DFT results

Crystal  Space group  System  Theory  Remark  Result
Lu2CdS4  #141  neutral vacancy on the S sublattice (V_S), relative to the pure elements, supercell of 28 atoms  PET-MAD-S 1.6 (machine-learned potential)  -  ΔE_f 3.9 eV
Sn2PtS2Se4  Cm  Br substituting for S (next to 2 Pt and 1 Sn), 1 in 6  DFT-LDA  doubtful: it includes the strain energy of another functional's geometry  ΔE_sub 0.1 eV